| Crystal | Space group | Case | Functional | Remark | Result | lab value |
|---|---|---|---|---|---|---|
| Sr₂HfSiO₆ | Fm3̄m, No. 225 | - | r2SCAN | - | calculated band-gap energy 4.9 eV | - |
| NaCdP | P6₃mc, No. 186 | indium substituting for cadmium (In_Cd), 1-in-8 replacement | PBEsol | - | substitutional energy 0.3 eV | - |
| Pt2GeSi | Pm | neutral Si interstitial, 32-atom cell, from the pure elements | PET-OMat-S (machine-learned potential) | - | defect formation enthalpy ΔHf 2.8 eV | - |
| LaY₃Zr₄O₁₄ | R3̄m, No. 166 | - | PW91 | doubtful: it includes the strain energy of another functional's geometry | ΔH_mix relative to La₂Zr₂O₇ (Fd3̄m) and Y₂Zr₂O₇ (Fd3̄m) 3.067 meV atom⁻¹ | - |
| 8H-ZnS | - | chlorine substituting for sulfur (Cl_S) (site 2 of 4), 1-in-24 replacement | PBE+D3(BJ) | doubtful: it includes the strain energy of another functional's geometry | substitutional energy 1.8 eV | - |
| Fe₂Co₄Ni | - | slab cut parallel to the (100) plane, film thickness ~10 Å, plane indexed on the ordered lattice, Pt replacing the outermost Co atoms | r2SCAN | - | vacuum work function 5.1 eV | - |
| Au₂Cu₃Al₅ | C2/m, No. 12 | - | EAM (force field) | doubtful: it relaxed to a cell whose proportions differ from the given one's by over 8% | volume 17 Å³/atom | - |
| AlIn₃N₄ | P4̄3m, No. 215 | neutral nitrogen vacancy (V_N), pure-element reservoirs, 32-atom supercell | r2SCAN+rVV10 | - | defect formation enthalpy ΔHf 2.4 eV | - |
| Ge3C | P-6m2 | (11-20) surface, 3.6 Å film | PBE+D3(BJ) | doubtful | DOS within ~0.2 eV of EF 0.385 states/eV per atom | - |
| CoCuAl₃ | P3m1, No. 156 | - | optB86b-vdW | doubtful: it includes the strain energy of another functional's geometry | formation energy per atom -0.4 eV per atom | - |
| Ni2GeSi | Pmn21 | (010) surface, 5.3 Å film | PBE | - | DOS within ~0.2 eV of EF 0.769 states/eV per atom | - |
| c-BN(110) slab | - | t_film = 3.8 Å | PBEsol | - | E_vac − E_CBM 5.9 eV | BN (cubic, F-43m): electron affinity = -0.3 eV |
| TiHfCN | R3m, No. 160 | neutral hydrogen interstitial defect (Hᵢ), supercell of 28 atoms | PBE | - | DOS within ~0.4 eV of EF 0.295 states/eV per atom | - |
| Cu₂Al₃(101̄0) slab | P3̄m1, No. 164 | t_film = 3.6 Å | PBEsol | - | calculated band-gap energy 0.0 eV | - |
| Na3In | I4/mmm | (100) surface, 4.8 Å film | MACE-MPA-0 (machine-learned potential) | - | surface formation energy 0.2 J/m^2 | - |
| C | - | sheet, under +1.5% of biaxial strain in its plane | r2SCAN | doubtful | vacuum work function 4.4 eV | - |
| Al₄P₃As | R3m, No. 160 | sulfur substituting for phosphorus (S_P) (site 2 of 3), 1-in-12 replacement | LDA | doubtful: it includes the strain energy of another functional's geometry | substitutional energy -0.1 eV | - |
| MoAsBr | - | selenium substituting for bromine (Se_Br) in a sheet, 1-in-12 replacement | HSEsol | - | calculated largest eigenvalue gap in the neighborhood of the Fermi level 0.856 eV; calculated electronic gap between occupied and empty levels 0.502 eV; largest local spin magnetic moment μ_spin 0.144 Bohr magnetons | - |
| WMo2C3 | Cm | (010) surface, 8.7 Å film | r2SCAN | - | mean distance to the closest neighbouring atom 2.126 angstrom; film thickness (nucleus to nucleus) 7.123 angstrom; minimum distance between any two atoms 2.027 angstrom | - |
| Al₃Sb₂As | P3m1, No. 156 | mercury substituting for aluminum (Hg_Al) (next to 1 As and 3 Sb), 1-in-12 replacement | PBE | - | unit-cell parameter a 4.281 angstrom; lattice constant c 10.64 angstrom; average distance from the dopant site to its 4 nearest neighbors 2.756 angstrom; relative variation of the volume per atom 1.085 % | - |
| Cd2SeTe | P-4m2 | As substituting for Se, 1 in 8 | LDA | doubtful: it includes the strain energy of another functional's geometry | substitutional energy 1.7 eV | - |
| CsCl-type FeAl(110) slab | - | t_film = 4.1 Å | EAM (force field) | - | surface formation energy 1.2 J/m^2 | - |
| GaSe | - | atomically thin sheet, biaxially strained in-plane by +2% | r2SCAN | - | ionization potential 6.0 eV | - |
| HfTa₂C₃(101̄0) slab | P3̄m1, No. 164 | t_film = 8.3 Å | PBE | doubtful: it includes the strain energy of another functional's geometry | surface formation energy 3.8 J/m^2 | - |
| Mg3Ni20B6 | Fm-3m | neutral Mg-on-Ni antisite (3-fold site), 29-atom cell | PBEsol | - | DOS within ~0.4 eV of EF 0.655 states/eV per atom | - |
| Sc₄InN₅(010) slab | Immm, No. 71 | t_film = 6.8 Å | PBEsol | - | surface formation energy 1.2 J/m^2 | - |
| ZrTiC2 | R-3m | (11-20) surface, 4.8 Å film | PET-OMAD-S (machine-learned potential) | - | surface formation energy 3.6 J/m^2 | - |
| Hf2ZrSn3N8 | P1 | - | RPBE | - | calculated largest eigenvalue gap in the neighborhood of the Fermi level 1.281 eV; calculated electronic gap between occupied and empty levels 1.281 eV | - |
| CdZnGa4O8 | F-43m | - | LAK | doubtful: it includes the strain energy of another functional's geometry | formation energy per atom -2.0 eV per atom | - |
| Ag₂Cd(010) slab | Immm, No. 71 | t_film = 8.3 Å | PBEsol | - | DOS within ~0.2 eV of EF 0.356 states/eV per atom | - |
| HfWVC3 | P3m1 | (11-20) surface, 4.7 Å film | PET-OMAD-S (machine-learned potential) | - | surface formation energy 3.3 J/m^2 | - |
| GaAlO₃ | R3̄, No. 148 | - | PBE+D4 | doubtful: it includes the strain energy of another functional's geometry | formation energy per atom -2.5 eV per atom | - |